Computed values

* cubic LaAlO₃ (110) deposited on monoclinic La₂Si₂O₇ (011): r²SCAN+rVV10 work of separation per unit area 1.12 J/m^2, shortest distance across the interface 2.31 angstrom, interface dipole Δ 0.48 eV
* Pt in place of Ti at the interface of C54-TiSi2(010) on Si(001), 1.35×10¹⁴ per cm²: DFT (r2SCAN) (remark: another sort of site lies lower; an idealized interface; this method failed its lab check) electron SBH 0.31 eV, Schottky barrier height to p-type material, φ_Bp 0.47 eV
* Fm-3m LaSb(100) on F-43m BN(110): r²SCAN+rVV10 with HSE06 band edges (remark: this method failed a lab check: a barrier's change between two metals on one substrate) E_c − E_F at the interface 2.18 eV, E_F − E_v at the interface 3.61 eV
* tetragonal ZnSnP₂ (100) deposited on orthorhombic CsO (011): r²SCAN+rVV10 work of separation per unit area 0.26 J/m^2, shortest distance across the interface 3.55 angstrom, interface dipole Δ 2.59 eV
* I4/mmm Ca2ZnN2(001) on P-4m2 InGaAs2(100) [zincblende (110)]: r²SCAN+rVV10 with HSE06 band edges E_v(Ca₂ZnN₂) - E_v(InGaAs₂) 0.29 eV, E_c(Ca₂ZnN₂) - E_c(InGaAs₂) 1.33 eV
* tetragonal Nb₅Ge₃ (211) deposited on rhombohedral MgAl₂Se₄ (0001): r²SCAN+rVV10 (remark: this method failed a lab check: work of separation) work of separation per unit area 0.51 J/m^2
* monolayer BiOBr on IrO2(110): r²SCAN+rVV10 (remark: the sheet didn't stay whole) unrelaxed work of adhesion 0.707 J/m^2, vertical separation d_z at the interface 1.888 angstrom, WF of the contact 5.978 eV, ΔE_vac on adding the sheet -1.168 eV
* the interface of MoSi2(110) on Si(001): hybrid DFT (HSE06) (remark: an idealized interface; the same calculation in r2SCAN failed its lab check) electron SBH 0.82 eV, Schottky barrier height to p-type material, φ_Bp 0.33 eV